[TASK] O vacancy with added 2 F near the interface of SiO2 on the polar faces of 4H-SiC, a-SiO2, 0.7 Å from interface 2 with the C-terminated (000-1) face of 4H-SiC (remark: one site in one model; its depth differs with its charge; the same calculation in HSE06 missed its lab check): trap energy ET − EV for the 0/-2 transition, with EV of 4H-SiC = 2.14 eV